First-principles data

## amorphous Ru36Al24C40 (a-Ru36Al24C40), rapidly cooled from the melt, vibrations excluded
PBEsol + Kubo-Greenwood results
remark: the same calculation in r2SCAN missed its lab check on glasses; the true value may be far higher, owing to localization; some light atoms bonded to each other; not fully relaxed; a learned potential made the glass
ρ(T → 0): 370 μΩ-cm

## cobalt aluminide in Pm-3m, cubic, anti-site disordering, long-range order 0.75, with 1 for full order and 0 for random, initialized ferromagnetically, frozen ions, averaged over directions, 1/ρ = 1/ρ↑ + 1/ρ↓
r²SCAN + Kubo-Greenwood on PBEsol geometries results
remark: not checked against measurements; spin mixing could raise it; functionals differ widely on it; from only two cells; this functional tends to overestimate metals' moments
residual (zero-temperature) resistivity: 94.9 μΩ-cm

## nickel monosilicide in Pnma, orthorhombic, randomly distributed Ti_Ni substitutional defects, Ni-site fraction 12%, overall site fraction 6.2/100, no phonons, direction-averaged
PBEsol + Kubo-Greenwood results
remark: a cell changed shape, which a film might not allow
residual (zero-temperature) resistivity: 170 μΩ-cm
ρ_res/c (c = defect concentration): 27 μΩ cm per % of sites

## titanium trialuminide in I4/mmm, tetragonal, anti-site disordering, D0_22-type, order parameter η = 0.00 (η = 1 ordered, η = 0 random), moments initialized parallel, no thermal atomic motion, isotropic average, spin-up and spin-down conductivities summed
r²SCAN + Kubo-Greenwood on PBEsol geometries results
remark: not checked against measurements; spin mixing could raise it; a cell changed shape, which a film might not allow; this functional tends to overestimate metals' moments; relaxed without spin
residual (zero-temperature) resistivity: 116 μΩ-cm